Crystal, Case, Functional, Remark, Result
formation of Mo(CO)* and CO* from Mo(CO)2* on (10-11)-oriented hexagonal MoSi2 with a terminating Si layer, -, harmonic transition-state theory on rev-vdW-DF2, "this method missed its lab check on barriers; only an estimate, as no saddle converged", "log10 of the reverse rate coefficient in s⁻¹ per surface site at 300 °C, for unit coverages of the reacting species 10.3"
single Al atom on free-standing 1L 1H-MoS2 with one S vacancy in the upper face at ε = +4% (biaxial tension), -, RPBE on r2SCAN+rVV10 geometries, not checked against measurements, "activation energy for passing through the sheet from above, starting from the landing site 2.59 eV; through-sheet diffusion barrier from below, starting at the landing site 1.95 eV"
the gas-phase dissociative electron attachment e⁻ + Si(NiPr2) → Si⁻ + NiPr2, -, r2SCAN-D4//ωB97X-D3(BJ), not checked against measurements, minimum energy thermochemically required for the reaction at 0 K 2.21 eV
the aqueous equilibrium [In(H2O)6]³⁺ + C4H4NO2⁻ ⇌ [In(C4H4NO2)(H2O)5]²⁺ + H2O, "ligand, in any protonation state: succinimidate", LC-ωPBE-D3(BJ)/SMD//B3LYP-D4 with no outer waters, the same calculation in ωB97M-V/SMD missed its lab check; the method's mean absolute error on like measurements is 8.8 log units, log10 of the stability constant at 25 °C 16.6